Simulation summary

We ran r2SCAN+rVV10 on the point defect Na$_\text{i}$ in HgMgSeS in R3m and found that its ΔV on adding one Na atom is 20.3 Å^3 and its M$_{tot}$(host cell + one Na atom) − M$_{tot}$(host cell) is 0.00 μ_B.